Computed values

* ZnPtTaO6 (space group P42nm): r²SCAN states at the Fermi level 0.30 per eV per atom
* CaNi5Sn3 (space group Cmcm): r²SCAN states at the Fermi level 0.58 per eV per atom
* YPd4In6 (space group I-42m): r²SCAN states at the Fermi level 0.33 per eV per atom
* Sc3TaRh4 (space group P4/mmm): r²SCAN states at the Fermi level 0.58 per eV per atom
* LaNiCuGaSn (space group P4/nmm): r²SCAN states at the Fermi level 0.59 per eV per atom
* ScZrFeRh (space group P4mm): r²SCAN states at the Fermi level 0.30 per eV per atom
* K2In3Cl8 (space group C2/m): r2SCAN+rVV10 states at the Fermi level 0.17 per eV per atom
* La4AsP2 (space group Cmcm): r2SCAN+rVV10 states at the Fermi level 0.50 per eV per atom
* Zr6Ga3C2N (space group C2/m): r²SCAN states at the Fermi level 0.22 per eV per atom
* Ba3Ga3Si (space group Imm2): r²SCAN states at the Fermi level 0.47 per eV per atom
* Nb2PdSe6 (space group C2/m): r2SCAN+rVV10 states at the Fermi level 0.17 per eV per atom
* IrPt2Sb6 (space group P-31m): r²SCAN states at the Fermi level 0.32 per eV per atom
* IrPd (space group Pmmn): r²SCAN states at the Fermi level 1.12 per eV per atom
* C14 CeOs2 (space group P63/mmc): r²SCAN states at the Fermi level 1.04 per eV per atom
* Hf2InB (space group R-3m): r²SCAN states at the Fermi level 0.43 per eV per atom
* TiAuSn (space group P63mc): r²SCAN states at the Fermi level 0.28 per eV per atom